Calculated properties

## Mg2SnSiN4 in I-4
HSE06+D3(BJ) results
theoretical largest gap near E_F: 3.432 eV
theoretical HOMO-LUMO energy gap ΔE_HL: 3.432 eV

## Pd3Pt3GeSi2 in P31m
PBE results
cell parameter a: 6.496 angstrom
lattice constant c: 3.727 angstrom

## BiSbSe2Te, P dopant on a Te site in a sheet, 1 of 7 replaced
HSE06 results
remark: doubtful
net spin magnetic moment per cell: 1 Bohr magnetons

## LiNi2Sn in Fm-3m, (110) surface, 6.4 Å film
r2SCAN results
average DOS within approximately ±0.2 eV of the Fermi level: 0.540 states/eV per atom

## Co2Fe in P-3m1, (0001) face, 18.5 Å thick
optB88-vdW results
electron work function: 5.22 eV

## hexagonal LaCl3, neutral Cl vacancy, 24-atom host supercell
r2SCAN results
net spin magnetic moment per cell: 1 Bohr magnetons
largest atomic spin magnetic moment: 0.154 Bohr magnetons

## SnGeS2Se2 in Pm, isolated sheet, 2-layer-thick film
vdW-DF-cx results
remark: doubtful
valence band maximum below the vacuum level: 5.75 eV

## Sn2SSe3 in Pm
rev-vdW-DF2 results
atomic volume: 26.0 Å3/atom

## Sc2LiNaF8 in P2/m
PBE results
average electronic part of the relative permittivity: 2.426
long-wavelength index of refraction (isotropic average): 1.558

## α-TiNBr in Pmmn, isolated sheet, 1 layer thick
LDA results
valence band maximum below the vacuum level: 6.46 eV

## LaTiGe2 in Cmcm, (001) surface, 4.1 Å film
r2SCAN results
theoretical E_g: 0.00 eV

## Ni3CoSi8 in Pmmm, neutral Co-on-Si antisite (next to 4 Ni), 24-atom host supercell, chemical potentials taken from the elemental phases
PBEsol results
E_form: 0.62 eV

## Ti7HfSi8 in Pm
PET-MAD-S 1.6 (machine-learned potential) results
G_H: 94.61 GPa
E_Hill: 231.2 GPa
Hill-averaged Poisson ratio: 0.222

## InTe in P63/mmc, As dopant on a Te site, dopant: As, 6.25%
PBE+D4 results
remark: doubtful: the moment doesn't fit the electron count, so bands are partly filled on this k-mesh
net spin magnetic moment per cell: 0.546 Bohr magnetons
largest atomic spin magnetic moment: 0.071 Bohr magnetons

## SnGe2SiO8 in Pmmm
PBE results
cell parameter a: 2.945 angstrom
lattice parameter b: 6.338 angstrom
lattice constant c: 6.456 angstrom

## wurtzite SiC, (11-20) face, d_slab = 9.2 Å, hydrogen termination
SevenNet-l3i5 (machine-learned potential) results
γ (relative to bulk and molecular H2): -0.103 J/m^2

## SnMg2GeN4 in Pc
PBEsol results
mean separation ⟨d⟩ between germanium and its 4 closest neighbors: 1.893 angstrom

## chalcopyrite GaAgTe2, Pb dopant on an Ag site, 1 of 8 replaced
r2SCAN results
cell parameter a: 6.446 angstrom
lattice constant c: 12.25 angstrom
mean distance between the dopant and its 4 nearest neighbours: 3.096 angstrom
relative variation of the volume per atom: 3.749 %

## Sr4Li4Al3Sn in P3m1
SevenNet-l3i5 (machine-learned potential) results
Debye temperature from elastic constants: 232.2 K

## r-BN in R3m, isolated sheet, 5-layer-thick film
LDA results
remark: doubtful
electron affinity (EA): 1.81 eV
measured: BN (cubic, F-43m): electron affinity = -0.3 eV

## α-CV2, (010) face, 8.5 Å thick
PBEsol results
electron work function: 3.65 eV

## Zn4SSe2Te in P3m1, (11-20) face, 8.0 Å thick
LDA results
remark: doubtful: it includes the strain energy of another functional's geometry
surface energy: 0.43 J/m^2

## WNbSe4 in Cm, isolated sheet, 3-layer-thick film
PBE+D3(BJ) results
average DOS within approximately ±0.2 eV of the Fermi level: 0.507 states/eV per atom

## Co2GaAs in P21, (100) surface, 9.3 Å film
r2SCAN results
electron work function: 4.48 eV